Calculated properties

H interstitial in amorphous In-Sn-O (In:Sn = 9:1), N = 153 atoms, sample 6, E<sub>F</sub> − E<sub>CBM</sub> = 0, with respect to ½H<sub>2</sub> by DD-PBE0 (remark: a learned potential made the glass; the activation energy is too high, to judge by measurements on In-Ga-Zn oxides) -> E<sub>f</sub> + E<sub>m</sub> (lowest formation energy, long-range migration barrier), q = +1 -0.14 eV
hydrogen interstitial defect in amorphous In-Ga-Zn oxide of metal composition In:Ga:Zn = 3:1:1, sample-averaged, E<sub>F</sub> = CBM, ½H<sub>2</sub> reference by HISS (remark: a learned potential made the glass; the activation energy is too high, to judge by measurements) -> E<sub>f</sub> + E<sub>m</sub> (lowest formation energy, long-range migration barrier), q = +1 0.33 eV
H interstitial in amorphous In-W-O (In:W = 14:1), sample-averaged, E<sub>F</sub> = CBM, ½H<sub>2</sub> reference by HISS (remark: a learned potential made the glass; the activation energy is too high, to judge by measurements on In-Ga-Zn oxides) -> E<sub>f</sub> + E<sub>m</sub> (lowest formation energy, long-range migration barrier), q = +1 0.21 eV
H interstitial in amorphous In-Zn-O (In:Zn = 1:3), N = 153 atoms, sample 4, E<sub>F</sub> − E<sub>CBM</sub> = 0, with respect to ½H<sub>2</sub> by HSE06 (remark: a learned potential made the glass; the activation energy is too high, to judge by measurements) -> E<sub>f</sub> + E<sub>m</sub> (lowest formation energy, long-range migration barrier), q = +1 0.14 eV